YAgTe2 (P21/c) | r2SCAN+rVV10 | atomic volume: 30.9 Å^3/atom